RPBE//rev-vdW-DF2 gives the reaction Co(tmeda)Cl2* → Co(tmeda)Cl* + Cl* on Si-terminated CoSi2(111) (tmeda: tetramethylethylenediamine) a forward activation barrier from the adsorbed reactant of 0.07 eV and an energy of the activated complex relative to the reactant in the gas phase of -0.23 eV.
RPBE//rev-vdW-DF2 predicts that the reaction SiH3N(CH3)2* → SiH2N(CH3)2* + H* on Si-terminated PtSi(011) (axes b < a < c) precovered with 3.8 CH3 per nm² (1.58 nm² cell) (remark: the reactant is unbound in this method, so this means little) has a forward activation barrier from the adsorbed reactant of 0.49 eV.
rev-vdW-DF2 gives SiHCl₃* → SiHCl₂* + Cl* on Ru/Si-terminated CsCl-type RuSi(110) with 12.3 O/nm² preadsorbed (0.97 nm² cell) (remark: this method missed its lab check on clean surfaces' barriers; the surface itself rearranges; the layer rearranges into a lower form than its reference; the layer has a lower arrangement that the search missed; the barrier may be too high, as the path starts above the reactants' lowest state; counts from the reactant's rearranged layer; the top may be too high, as its layer is in a higher form than the reactant's; the search may have missed a lower arrangement of the layer; may include a further rebuilding of the surface) a forward activation barrier from the adsorbed reactant of 3.03 eV.
r²SCAN+rVV10//rev-vdW-DF2 predicts that dissociation of adsorbed SiH₂Cl₂ into SiH₂Cl* and Cl* on Si-terminated TaSi₂(10-12) bearing 3.9 N(CH₃)₂ per nm² (1.53 nm² cell) (remark: the same calculation in rev-vdW-DF2 missed its lab check on clean surfaces' barriers; an adsorbed state may be short-lived; it may split as it lands; the layer rearranges into a higher form than its reference, and a lower one may exist; further bonds break past the saddle) has a forward activation barrier from the adsorbed reactant of 0.95 eV.
RPBE//rev-vdW-DF2 gives the reaction RuCp2* → Ru(Cp)* + (Cp)* on Ru(0001) precovered with 7.5 CO per nm² (1.59 nm² cell) (remark: DFT didn't follow the whole path; the reactant is unbound in this method, so this means little) a forward activation barrier from the adsorbed reactant of 1.24 eV.
r²SCAN+rVV10//rev-vdW-DF2 gives the dissociation of SiCl₂I* into SiCl₂* and I* on the Si-terminated HfSi(210) surface (lattice parameters b < c < a) (remark: the same calculation in rev-vdW-DF2 missed its lab check) a forward activation barrier from the adsorbed reactant of 0.08 eV.
rev-vdW-DF2 predicts that the reaction Hf(CH3O)(MeCp)2(CH3)* → Hf(CH3O)(MeCp)2* + CH3* on Hf/N-terminated HfN(100) (remark: this method missed its lab check; DFT didn't follow the whole path) has a forward activation barrier from the adsorbed reactant of 0.79 eV and an energy of the activated complex relative to the reactant in the gas phase of -1.47 eV.
rev-vdW-DF2 gives the reaction H2* → 2 H* on Ir(211) precovered with 9.1 O per nm² (1.09 nm² cell) (remark: this method missed its lab check on clean surfaces' barriers; a pose with a barely broken bond is lower; an adsorbed state may be short-lived; the layer has a lower arrangement that the search missed; the search may have missed a lower arrangement of the layer; the saddle is mainly another motion than the bond's breaking) a forward activation barrier from the adsorbed reactant of 0.12 eV.
RPBE//rev-vdW-DF2 gives CH₂C(CH)O* → CH₂C(C)O* + H* on Al/Cu-terminated η2-CuAl(001) (axes b < c < a) a forward activation barrier from the adsorbed reactant of 1.55 eV.
optB88-vdW//rev-vdW-DF2 gives the reaction SiCl4* → SiCl3* + Cl* on Si-terminated IrSi(011) (axes b < a < c) precovered with 7.6 Cl per nm² (1.57 nm² cell) (remark: the same calculation in rev-vdW-DF2 missed its lab check on clean surfaces' barriers; the barrier may be too high, as the path starts above the reactants' lowest state; the layer rearranges into a higher form than its reference, and a lower one may exist) a forward activation barrier from the adsorbed reactant of 2.59 eV, an energy of the activated complex relative to the reactant in the gas phase of 2.11 eV and a transition-state destabilization relative to the clean surface, both energies referenced to the gas (positive = less stable) of 1.78 eV.
r²SCAN+rVV10//rev-vdW-DF2 predicts that the dissociation of adsorbed SiCl₄ into adsorbed SiCl₃ and Cl on the I-covered, Si-terminated NbSi₂(10-12) surface (5.2 I nm⁻²) (1.53 nm² cell) (remark: the same calculation in rev-vdW-DF2 missed its lab check on clean surfaces' barriers; the surface itself rearranges) has a forward activation barrier from the adsorbed reactant of 1.41 eV, an energy of the activated complex relative to the reactant in the gas phase of 0.93 eV and a transition-state destabilization relative to the clean surface, both energies referenced to the gas (positive = less stable) of 0.81 eV.
optB88-vdW//rev-vdW-DF2 predicts that CCHCCCHCHCC* dissociation into CCCHCHCC* and CHC* on Rh(100) (remark: the same calculation in rev-vdW-DF2 missed its lab check; the barrier may be too low, as DFT didn't follow the whole path) has a forward activation barrier from the adsorbed reactant of 1.09 eV.
optB88-vdW//rev-vdW-DF2 predicts that the reaction Al(Me-amd)I* → AlI* + Me-amd* on Al-terminated NiAl(100) (Me-amd: N,N'-dimethylacetamidinate) (remark: the same calculation in rev-vdW-DF2 missed its lab check) has a forward activation barrier from the adsorbed reactant of 0.68 eV.
RPBE//rev-vdW-DF2 predicts that the reaction CH3CH2OH* → CH2CH2OH* + H* on Mo(110) precovered with 5.3 I per nm² (1.12 nm² cell) (remark: the layer rearranges into a higher form than its reference, and a lower one may exist; the barrier may be too high, as the path starts above the reactants' lowest state; the reactant is unbound in this method, so this means little) has a forward activation barrier from the adsorbed reactant of 1.72 eV.
rev-vdW-DF2 gives the reaction Mo((CH3)3CN)2(N(CH3)2)2* → Mo(CH3C(CH2)(CH3)N)((CH3)3CN)(N(CH3)2)2* + H* on Si-terminated tetragonal MoSi2(112) precovered with 4.8 Cl per nm² (1.65 nm² cell) (remark: this method missed its lab check on clean surfaces' barriers; the surface itself rearranges; the layer rearranges into a higher form than its reference, and a lower one may exist) a forward activation barrier from the adsorbed reactant of 2.05 eV and an energy of the activated complex relative to the reactant in the gas phase of 0.41 eV.
rev-vdW-DF2 predicts that the elementary step acac* → CH₃C(O)CHC(CH₂)O* + H* on RuAl(110) terminated by both Al and Ru (acac: acetylacetonate) (remark: this method missed its lab check) has a forward activation barrier from the adsorbed reactant of 0.48 eV.
RPBE//rev-vdW-DF2 predicts that the reaction Si2H6* → SiH3SiH2* + H* on Si-terminated MnP-type RhSi(011) (axes b < a < c) precovered with 4.4 PF3 per nm² (1.58 nm² cell) (remark: an adsorbed state may be short-lived; the reactant is unbound in this method, so this means little) has a forward activation barrier from the adsorbed reactant of 0.83 eV.
r²SCAN+rVV10//rev-vdW-DF2 predicts that the elementary step Al(dmap)(CH₃)* → Al(CH₃)* + dmap* on Ni₂Al₃(10-11) (Al termination) (dmap: 1-dimethylamino-2-propoxide) (remark: the same calculation in rev-vdW-DF2 missed its lab check; DFT didn't follow the whole path) has a forward activation barrier from the adsorbed reactant of 1.03 eV.
optB88-vdW//rev-vdW-DF2 gives the reaction Ti(CH3)Cl3* → Ti(CH3)Cl2* + Cl* on Al-terminated γ-TiAl(110) precovered with 8.8 H per nm² (1.37 nm² cell) (remark: the same calculation in rev-vdW-DF2 missed its lab check on clean surfaces' barriers) a forward activation barrier from the adsorbed reactant of 0.46 eV, an energy of the activated complex relative to the reactant in the gas phase of -2.09 eV and a transition-state destabilization relative to the clean surface, both energies referenced to the gas (positive = less stable) of -0.25 eV.
rev-vdW-DF2 predicts that the reaction Ti(CH3CH(CH3)O)4* → Ti(CH3CH(CH3)O)3(CH3C(CH3)O)* + H* on Si-terminated C54-TiSi2(111) precovered with 13.2 H per nm² (1.82 nm² cell) (remark: this method missed its lab check on clean surfaces' barriers; the surface itself rearranges; the layer has a lower arrangement that the search missed; the layer rearranges into a higher form than its reference, and a lower one may exist; the search may have missed a lower arrangement of the layer; may include a further rebuilding of the surface) has a forward activation barrier from the adsorbed reactant of 1.72 eV.
rev-vdW-DF2 predicts that the reaction Zr(CH3NCH2)(N(CH3)2)2(Cp)* → Zr(N(CH3)2)2(Cp)* + CH3NCH2* on Al-terminated D023-ZrAl3(110) (remark: this method missed its lab check) has a forward activation barrier from the adsorbed reactant of 0.65 eV.
RPBE//rev-vdW-DF2 gives decomposition of adsorbed CHCCHCHCHC to adsorbed CHCCH and adsorbed CHCHC on N/Ti-terminated TiN(100) a forward activation barrier from the adsorbed reactant of 1.59 eV.
RPBE//rev-vdW-DF2 predicts that the reaction Al(CH3)2Cl* → Al(CH3)2* + Cl* on Al-terminated θ-CuAl2(001) precovered with 2.2 dmap per nm² (1.83 nm² cell, dmap: 1-dimethylamino-2-propoxide) (remark: the surface itself rearranges; getting through the layer probably has a higher barrier) has a forward activation barrier from the adsorbed reactant of 1.00 eV and an energy of the activated complex relative to the reactant in the gas phase of 0.60 eV.
rev-vdW-DF2 predicts that the reaction Ni(iPr-dad)2* → Ni(iPr-dad)* + iPr-dad* on Ni/Si-terminated NiSi(111) precovered with 3.9 I per nm² (1.54 nm² cell, iPr-dad: 1,4-diisopropyl-1,4-diazabutadiene) (remark: this method missed its lab check on clean surfaces' barriers; a lower path may have been missed) has a forward activation barrier from the adsorbed reactant of 0.95 eV.
RPBE//rev-vdW-DF2 gives the reaction Pt(CH2)(CH3)(cod)* → Pt(CH3)(cod)* + CH2* on Pt(111) (cod: 1,5-cyclooctadiene) (remark: an adsorbate's ring lies on the surface, and has nearly left its metal) a forward activation barrier from the adsorbed reactant of 0.24 eV.
RPBE//rev-vdW-DF2 gives dissociation of adsorbed SiHCl₃ into SiHCl₂* and Cl* on Si-terminated Mo₃Si(110) bearing 3.7 N(CH₃)₂ per nm² (1.35 nm² cell) (remark: the barrier may be too high, as the path starts above the reactants' lowest state; the search may have missed a lower arrangement of the layer; a lower path may have been missed; DFT didn't follow the whole path; the reactant is unbound in this method, so this means little) a forward activation barrier from the adsorbed reactant of 2.20 eV.
RPBE//rev-vdW-DF2 gives the reaction SiH3CH3* → SiH2CH3* + H* on Si-terminated NiSi2(111) precovered with 15.6 Ni per nm² (1.15 nm² cell) (remark: the top lies below the separated reactants or products) a forward activation barrier from the adsorbed reactant of 0.08 eV, a reverse activation barrier from the separately adsorbed products of -0.01 eV and an energy of the activated complex relative to the reactant in the gas phase of -0.78 eV.
r²SCAN+rVV10//rev-vdW-DF2 predicts that the reaction W(C2H4)Cl5* → WCl5* + C2H4* on W(110) (remark: the same calculation in rev-vdW-DF2 missed its lab check; the path may rise further; only an estimate, as no saddle converged) has a forward activation barrier from the adsorbed reactant of 0.01 eV.